Q: What does r2SCAN+rVV10 give for ScN(100) (Fm-3m) on top of SrTa4O11(10-12) (P6322)?
A: The minimum distance across the interface d_min is 1.96 Å.

Q: What does r2SCAN+rVV10 give for Nb2Se(001) (C2/m) on top of Cu(110) (Fm-3m)?
A: The separation work is 1.85 J/m², the minimum distance across the interface d_min is 2.31 Å and the V_CPD is -0.880 eV.

Q: What does r2SCAN+rVV10 with HSE06 band edges give for Cu2HgSiSe4(110) (Pmn21) deposited on ZrO2(101) (P42/nmc)?
A: The valence-band offset (Cu2HgSiSe4 minus ZrO2) is 2.90 eV and the conduction-band offset (Cu2HgSiSe4 minus ZrO2) is -1.75 eV.

Task: estimate the r2SCAN+rVV10 with HSE06 band edges result for a LaPd3(111) (Pm-3m) contact to Ba2HfS4(001) (I4/mmm) (remark: this method failed a lab check: a barrier's change between two metals on one substrate).
Answer: Schottky barrier height for electrons -0.334 eV and Schottky barrier height for holes 1.96 eV

Task: estimate the r2SCAN+rVV10 with HSE06 band edges result for a TaN(10-10) (P-6m2) contact to Ba3In2O6(001) (I4/mmm) (remark: this method failed a lab check: a barrier's change between two metals on one substrate).
Answer: Schottky barrier height for electrons -0.410 eV and Schottky barrier height for holes 2.53 eV

Task: estimate the r2SCAN+rVV10 result for La4Ti3O12(10-14) (R-3) on top of TlCl(100) (Pm-3m).
Answer: separation work 0.685 J/m², minimum distance across the interface d_min 2.55 Å and potential step due to the interface dipole 0.325 eV

Q: What does r2SCAN+rVV10 with HSE06 band edges give for Li3PO4(100) (Pnma) deposited on 4H SiC(10-10)?
A: The valence-band offset (Li3PO4 minus SiC) is -3.11 eV and the conduction-band offset (Li3PO4 minus SiC) is 1.71 eV.

Task: estimate the r2SCAN+rVV10 result for Co2FeAl(110) (Fm-3m) on top of CuInSe2(110) (I-42d) (remark: this method failed a lab check: work of separation).
Answer: separation work 1.84 J/m²

Q: What does r2SCAN+rVV10 give for Pt2Te3(0001) (R-3m) on top of Bi2Se3(0001) (R-3m)?
A: The minimum distance across the interface d_min is 3.60 Å and the potential step due to the interface dipole is -0.191 eV.

Q: What does r2SCAN with HSE06 band edges give for the ScSi/CdS(10-10) metal-semiconductor junction (remark: this method failed a lab check: a barrier's change between two contacts on one III–V crystal; this method failed a lab check: a barrier's change between two nitrides or other such compounds on Si or Ge)?
A: The Schottky barrier height for electrons is -0.151 eV and the Schottky barrier height for holes is 2.31 eV.

Task: estimate the r2SCAN+rVV10 result for PrCd(100) (Pm-3m) on top of Cu(100) (Fm-3m), fit 4.
Answer: separation work 2.40 J/m², minimum distance across the interface d_min 2.78 Å and V_CPD -1.82 eV

Q: What does DFT (r2SCAN) give for HfSiO4 covered by Hf3Sc (remark: a learned potential made the glass; this method failed a lab check: effective work function on HfO₂)?
A: The WF_eff is 4.02 eV.